Crystal	Symmetry	Functional	Result
Eu5In2Sb6	Pbam	r2SCAN+rVV10	nearest-neighbour In–Sb distance 2.83 angstrom; nearest-neighbour Eu–Sb distance 3.22 angstrom
Sr3RhGe3	No. 63	r2SCAN meta-GGA	nearest-neighbour Rh–Ge distance 2.60 angstrom; smallest germanium–germanium separation d_min 2.76 angstrom; nearest-neighbour Sr–Ge distance 3.17 angstrom
Au2SnTe	No. 11	r2SCAN+rVV10	smallest gold–gold separation d_min 2.77 angstrom; nearest-neighbour Au–Sn distance 2.77 angstrom; nearest-neighbour Au–Te distance 2.77 angstrom
Gd3Ru2Ge3	No. 63	r2SCAN meta-GGA	nearest-neighbour Ru–Ge distance 2.44 angstrom; nearest-neighbour Gd–Ge distance 2.96 angstrom
C36 ZrFe2	P63/mmc	r2SCAN meta-GGA	smallest iron–iron separation d_min 2.50 angstrom; nearest-neighbour Zr–Fe distance 2.94 angstrom
Sr9Cr5O18	No. 36	r2SCAN+U	nearest-neighbour Cr–O distance 1.78 angstrom; nearest-neighbour Sr–O distance 2.35 angstrom
NaBeMnSe3	No. 63	r2SCAN meta-GGA	nearest-neighbour Be–Se distance 2.23 angstrom; nearest-neighbour Mn–Se distance 2.54 angstrom; nearest-neighbour Na–Se distance 2.98 angstrom
RaYCuFeO5	P4mm	r2SCAN+U	nearest-neighbour Fe–O distance 1.85 angstrom; nearest-neighbour Cu–O distance 1.94 angstrom; nearest-neighbour Y–O distance 2.37 angstrom; nearest-neighbour Ra–O distance 2.78 angstrom
Ca2Zn15In2	No. 166	r2SCAN meta-GGA	smallest zinc–zinc separation d_min 2.55 angstrom; nearest-neighbour Zn–In distance 2.76 angstrom; nearest-neighbour Ca–In distance 3.13 angstrom
Na2MnUSe4	No. 10	r2SCAN meta-GGA	nearest-neighbour Mn–Se distance 2.78 angstrom; nearest-neighbour U–Se distance 2.79 angstrom; nearest-neighbour Na–Se distance 2.97 angstrom
CsMn2GeCl8	P-3	r2SCAN+U+rVV10	nearest-neighbour Mn–Cl distance 2.29 angstrom; nearest-neighbour Ge–Cl distance 2.47 angstrom; nearest-neighbour Cs–Cl distance 3.67 angstrom
LuTeBr	No. 59	r2SCAN+rVV10	nearest-neighbour Lu–Br distance 2.76 angstrom; nearest-neighbour Lu–Te distance 2.99 angstrom
Y6Sb3As2Se	No. 12	r2SCAN+rVV10	nearest-neighbour Y–As distance 2.90 angstrom; nearest-neighbour Y–Se distance 2.97 angstrom; nearest-neighbour Y–Sb distance 3.02 angstrom
C6H7NO6S2	No. 2	r2SCAN+rVV10	nearest-neighbour H–O distance 0.97 angstrom; nearest-neighbour C–H distance 1.08 angstrom; smallest carbon–carbon separation d_min 1.38 angstrom; nearest-neighbour O–N distance 1.41 angstrom; nearest-neighbour O–S distance 1.43 angstrom
Ti2N2F	No. 139	r2SCAN meta-GGA	nearest-neighbour Ti–F distance 1.98 angstrom; nearest-neighbour Ti–N distance 2.07 angstrom
Li3Sn2Cl7	No. 36	r2SCAN meta-GGA	nearest-neighbour Li–Cl distance 2.29 angstrom; nearest-neighbour Sn–Cl distance 2.64 angstrom
Ti2ZnB2	Cmmm	r2SCAN meta-GGA	smallest boron–boron separation d_min 1.74 angstrom; nearest-neighbour Ti–B distance 2.32 angstrom; nearest-neighbour Zn–B distance 2.40 angstrom
Ag14ZnIn	No. 38	r2SCAN meta-GGA	smallest silver–silver separation d_min 2.87 angstrom; nearest-neighbour Ag–In distance 2.88 angstrom; nearest-neighbour Ag–Zn distance 2.88 angstrom
Na3Eu(CO3)3	No. 40	r2SCAN meta-GGA	nearest-neighbour C–O distance 1.27 angstrom; nearest-neighbour Na–O distance 2.27 angstrom; nearest-neighbour Eu–O distance 2.41 angstrom
CoSeO3·H2O	No. 14	r2SCAN+U+rVV10	nearest-neighbour H–O distance 0.97 angstrom; nearest-neighbour Se–O distance 1.67 angstrom; nearest-neighbour Co–O distance 2.04 angstrom
Sc5NiTe2	No. 55	r2SCAN meta-GGA	nearest-neighbour Sc–Ni distance 2.46 angstrom; nearest-neighbour Sc–Te distance 2.93 angstrom
InGaSe3	No. 11	r2SCAN+rVV10	nearest-neighbour Ga–Se distance 2.36 angstrom; nearest-neighbour In–Se distance 2.68 angstrom
Ce2GaNbN5	No. 36	r2SCAN meta-GGA	nearest-neighbour Ga–N distance 1.90 angstrom; nearest-neighbour Nb–N distance 1.97 angstrom; nearest-neighbour Ce–N distance 2.35 angstrom
CdMnCl4	R-3m	r2SCAN+U+rVV10	nearest-neighbour Mn–Cl distance 2.56 angstrom; nearest-neighbour Cd–Cl distance 2.62 angstrom